DFT results

Q: What does r²SCAN give for MnCu7 (Fm-3m, #225)?
A: The volumetric mass density is 8.72 g/cm^3, the energy relative to competing phases is 37 meV per atom, the cohesive energy of the solid is 3.80 eV atom⁻¹ and the electronic DOS g(E_F) is 0.33 per eV per atom.

Task: estimate the r²SCAN result for stannite Cu2HgSiTe4.
Answer: volumetric mass density 6.42 g/cm^3, energy relative to competing phases -2 meV per atom and cohesive energy of the solid 2.90 eV atom⁻¹
Experiment gives it a density of 6.551 g/cm³ (stannite, 300 K, X-ray).

Q: What does r²SCAN give for Na11Sb3S16 (P1, #1)?
A: The volumetric mass density is 2.49 g/cm^3, the energy relative to competing phases is 36 meV per atom and the cohesive energy of the solid is 3.08 eV atom⁻¹.

Task: estimate the r²SCAN result for NaLi2Sc5Co4 (P4/mmm, #123).
Answer: volumetric mass density 3.65 g/cm^3, energy relative to competing phases 14 meV per atom, cohesive energy of the solid 3.79 eV atom⁻¹ and electronic DOS g(E_F) 0.41 per eV per atom